DFT results

Q: What does LDA give for SrCo₂Ga₅ (space group No. 71)?
A: The density of states within about 0.4 eV of the Fermi level is 0.603 states/eV per atom.

Task: estimate the rev-vdW-DF2 result for neutral Vac_W (site 1 of 2) in NbW₂MoS₈ (space group No. 25) (supercell of 24 atoms).
Answer: density of states within about 0.4 eV of the Fermi level 0.585 states/eV per atom

Q: What does r2SCAN+SOC give for P_Se (4-fold site) in LaMo₆Se₈ (space group No. 148) (site fraction 1/16)?
A: The density of states within about 0.4 eV of the Fermi level is 0.349 states/eV per atom.

Task: estimate the HSE result for a neutral Zn interstitial in Zn3GeSb4 (space group I-42m) (32-atom cell).
Answer: density of states within about 0.4 eV of the Fermi level 0.339 states/eV per atom

Q: What does GGA-PBEsol give for neutral Ti_Al (next to 4 Al, 4 Nb and 4 Ti) in Ti₂NbRuAl₄ (space group No. 47) (supercell of 32 atoms)?
A: The density of states within about 0.4 eV of the Fermi level is 0.675 states/eV per atom.

Task: estimate the r2SCAN+D3(BJ) result for TaMoS₄ (space group No. 1).
Answer: density of states within about 0.4 eV of the Fermi level 0.432 states/eV per atom

Q: What does HSE give for Cd_Zn (11-fold site) in Ir₂AuZn₄ (space group No. 65) (site fraction 1/16)?
A: The density of states within about 0.4 eV of the Fermi level is 0.222 states/eV per atom.

Task: estimate the GGA-PBEsol result for ordered Pt₂Al₀.₅Ga₀.₅ (space group No. 26).
Answer: density of states within about 0.4 eV of the Fermi level 0.407 states/eV per atom

Q: What does GGA-PBEsol give for Ge substituting for Sb in CsNaCd2Sb2 (space group P-3m1) (1 in 8)?
A: The density of states within about 0.4 eV of the Fermi level is 0.270 states/eV per atom.

Q: What does GGA-PBEsol give for Sr₂Au₃Sn₄Ge (space group No. 21)?
A: The density of states within about 0.4 eV of the Fermi level is 0.340 states/eV per atom.

Task: estimate the SOGGA result for Al substituting for Zn (4-fold site) in Ba2Au4AgZn3 (space group C222) (1 in 9).
Answer: density of states within about 0.4 eV of the Fermi level 0.434 states/eV per atom

Q: What does r2SCAN+SOC give for VIr2Co (space group P4/mmm)?
A: The density of states within about 0.4 eV of the Fermi level is 0.632 states/eV per atom.

Q: What does HSE give for Ag_Mg in Mg₂PdBi (space group No. 123) (site fraction 1/16)?
A: The density of states within about 0.4 eV of the Fermi level is 0.295 states/eV per atom.

Task: estimate the BLYP result for S_As in CdSnGePAs (space group No. 1) (site fraction 1/7).
Answer: density of states within about 0.4 eV of the Fermi level 0.136 states/eV per atom

Q: What does GGA-PBEsol give for Zr₂Co₂Li (space group No. 71)?
A: The density of states within about 0.4 eV of the Fermi level is 0.821 states/eV per atom.

Q: What does TASK give for Cr substituting for Ta (6-fold site) in TaN (space group P-62m) (11.1% Cr) (remark: doubtful: the cells may differ in a second way, such as a distortion that only some of them made, so their differences needn't come from the stated change)?
A: The density of states within about 0.4 eV of the Fermi level is 0.212 states/eV per atom, the spin polarisation near the Fermi level is 42.37 %, the net spin moment of the cell is 2.168 μB and the largest spin moment on one atom is 2.919 μB.

Task: estimate the r²SCAN result for neutral Vac_W (3-fold site) in TaNbW₂C₃ (space group No. 160) (supercell of 28 atoms).
Answer: density of states within about 0.4 eV of the Fermi level 0.373 states/eV per atom

Q: What does r2SCAN+SOC give for neutral Caᵢ in Sr₂CaAu₄Ga₃ (space group No. 115) (supercell of 30 atoms)?
A: The density of states within about 0.4 eV of the Fermi level is 0.449 states/eV per atom.

Task: estimate the HSE result for a neutral Mo vacancy (14-fold site) in Ta2Mo3 (space group I4/mmm) (25-atom cell).
Answer: density of states within about 0.4 eV of the Fermi level 0.561 states/eV per atom

Task: estimate the GGA-PBEsol result for a neutral In vacancy (site 3 of 4) in Mg2In9Ga (space group P4/mmm) (24-atom cell).
Answer: density of states within about 0.4 eV of the Fermi level 0.435 states/eV per atom

Task: estimate the LDA result for Ag_Pt in Hf₆PtGe₂ (space group No. 157) (site fraction 1/6).
Answer: density of states within about 0.4 eV of the Fermi level 0.883 states/eV per atom

Q: What does r2SCAN+rVV10 give for Sb substituting for Ge in FeNi2GeO6 (space group R3) (1 in 4)?
A: The density of states within about 0.4 eV of the Fermi level is 0.228 states/eV per atom, the spin polarisation near the Fermi level is 97.83 %, the net spin moment of the cell is 33 μB and the largest spin moment on one atom is 3.991 μB.

Q: What does r²SCAN give for neutral Vac_Zn (14-fold site) in MgCu₃Zn₉ (space group No. 2) (supercell of 26 atoms)?
A: The density of states within about 0.4 eV of the Fermi level is 0.214 states/eV per atom.

Q: What does GGA-PBEsol give for Ti3Hf2C2N3 (space group R-3m)?
A: The density of states within about 0.4 eV of the Fermi level is 0.313 states/eV per atom.